Computed values

Crystal & Space group & Theory & Result \\
\hline
Li4Y3BiS8 & R-3m, rhombohedral & r2SCAN meta-GGA & effective mass of holes in the a–b plane 0.64 m_0; hole effective mass along c 1.2 m_0 \\
Sr3LaTi2O8 & P1, triclinic & r2SCAN+U & hole mass mh at 9 degrees from [110] 1.3 m_0; hole mass mh at 10 degrees from [1−10] 1.6 m_0 \\
Rb(NH3)2F & C2/c & r2SCAN meta-GGA & hole mass mh at 10 degrees from [10−1] 1.8 m_0; effective mass of holes in the b direction 5.7 m_0; hole mass mh at 17 degrees from [101] 6.7 m_0 \\
Cs2KGaAs2 & Ibam, orthorhombic & r2SCAN+rVV10 & hole effective mass along c 0.90 m_0; mh* along a 1.1 m_0; effective mass of holes in the b direction 2.2 m_0 \\